Calculated properties

Mn10FeCoNi8 [I4/m]; r2SCAN; heat of formation -0.26 eV/atom
Ni₅Cu₂Au₂ [Immm]; MACE-MPA-0 (machine-learned potential); heat of formation 0.06 eV/atom
TaMoS₄ [Pmma]; rVV10; heat of formation -1.05 eV/atom
Sn₂SiTe₂SeS [Cm]; PBEsol; heat of formation -0.22 eV/atom
TaV3Pd4 [I4mm]; RPA@PBEsol (remark: doubtful: it includes the strain energy of another functional's geometry); heat of formation -0.29 eV/atom
Ba₂CuPd₅O₈ [P4̄m2]; PBEsol; heat of formation -1.10 eV/atom
NiSeS [R3̄m]; HSE06+D3(BJ) (remark: doubtful: it includes the strain energy of another functional's geometry); heat of formation -0.34 eV/atom
orthorhombic ZrMo₂O₈; PBEsol; heat of formation -2.41 eV/atom
MnCoTe₂ [P4̄m2]; HSE06 (remark: doubtful: it includes the strain energy of another functional's geometry); heat of formation -0.35 eV/atom
SrAgF₄ [I4/mcm]; SevenNet-l3i5 (machine-learned potential); heat of formation -2.59 eV/atom
Sr₂FePtSn₆ [Amm2]; LDA (remark: doubtful: it includes the strain energy of another functional's geometry); heat of formation -0.48 eV/atom
Hf₂ZrTiSi₈ [C222]; r2SCAN; heat of formation -0.49 eV/atom
Mo3WSe8 [Imm2]; MACE-MPA-0+D3(BJ) (machine-learned potential); heat of formation -0.68 eV/atom
Sr₆LiMgPd₆ [C2/m]; r2SCAN+SOC (remark: doubtful: it includes the strain energy of another functional's geometry); heat of formation -0.57 eV/atom
Na₃LiB₄C₄ [P6̄m2]; GAM; heat of formation 0.18 eV/atom
TaPtS₂Se₂ [Cm]; PET-OMat-S (machine-learned potential) (remark: doubtful: it includes the strain energy of another functional's geometry); heat of formation -0.59 eV/atom
BaNi₂P₃ [P2₁/c]; r2SCAN (remark: doubtful: it includes the strain energy of another functional's geometry); heat of formation -0.78 eV/atom
Sb2SeTe2 [P-1]; LAK (remark: doubtful: it includes the strain energy of another functional's geometry); heat of formation -0.06 eV/atom
SrAgTeF [P4/nmm]; PBEsol+D3(BJ) (remark: doubtful: it includes the strain energy of another functional's geometry); heat of formation -1.94 eV/atom
Cs₂MgI₄ [I4/mmm]; PBEsol; heat of formation -1.54 eV/atom
NbRh₂Al [P4/mmm]; HSE06 (remark: doubtful: it includes the strain energy of another functional's geometry); heat of formation -0.98 eV/atom
IrRhAl₄ [C2/m]; HSE06 (remark: doubtful: it includes the strain energy of another functional's geometry); heat of formation -0.94 eV/atom
BaSrNiSbO₆ [F4̄3m]; r2SCAN; heat of formation -2.14 eV/atom
K₂TeBr₄I₂ [C2/m]; MACE-MPA-0 (machine-learned potential); heat of formation -1.11 eV/atom